Computed values

MgCd3Te4 (space group Amm2) by strained cells' levels (r2SCAN, without spin-orbit coupling) => deformation potential constant E_1 for electrons 4.7 eV
PbCu2O2 (space group C2/c) by strained cells' levels (r2SCAN, without spin-orbit coupling) => deformation potential constant E_1 for electrons 1.9 eV
cubic Mg3ZnS4 (space group P-43m, #215) by strained cells' levels (r2SCAN, without spin-orbit coupling) => deformation potential constant E_1 for electrons 3.3 eV
La3BiO7 (space group Cmcm) by strained cells' levels (r2SCAN, without spin-orbit coupling) => deformation potential constant E_1 for electrons 3.2 eV
orthorhombic Cu2CdSiS4 (space group Pmn2_1, #31) by strained cells' levels (r2SCAN, without spin-orbit coupling) => deformation potential constant E_1 for electrons 6.0 eV
rhombohedral MgCdTeSe (space group R3m, #160) by strained cells' levels (r2SCAN, without spin-orbit coupling) => deformation potential constant E_1 for electrons 3.4 eV
monoclinic BiGaSe3 (space group P2_1/m, #11) by strained cells' levels (r2SCAN, without spin-orbit coupling) => deformation potential constant E_1 for electrons 2.5 eV
calcite-type GaBO3 (space group R-3c, #167) by strained cells' levels (r2SCAN, without spin-orbit coupling) => deformation potential constant E_1 for electrons 12.4 eV
monoclinic AgZnInTe3 (space group Cm, #8) by strained cells' levels (r2SCAN, without spin-orbit coupling) => deformation potential constant E_1 for electrons 5.5 eV
chalcopyrite MgSnP2 by strained cells' levels (r2SCAN, without spin-orbit coupling) => deformation potential constant E_1 for electrons 2.3 eV
zircon-type ThGeO4 by strained cells' levels (r2SCAN, without spin-orbit coupling) => deformation potential constant E_1 for electrons 4.7 eV
AgInTeSe (space group I212121) by strained cells' levels (r2SCAN, without spin-orbit coupling) => deformation potential constant E_1 for electrons 4.5 eV
AgBe2AlTe4 (space group I-42m) by strained cells' levels (r2SCAN, without spin-orbit coupling) => deformation potential constant E_1 for electrons 0.5 eV
monoclinic Zn2Ge2AsP3 (space group C2, #5) by strained cells' levels (r2SCAN, without spin-orbit coupling) => deformation potential constant E_1 for electrons 3.4 eV
Na2SO3 (space group P-3) by strained cells' levels (r2SCAN, without spin-orbit coupling) => deformation potential constant E_1 for electrons 0.6 eV
AlS (space group P63/mmc) by strained cells' levels (r2SCAN, without spin-orbit coupling) => deformation potential constant E_1 for electrons 2.9 eV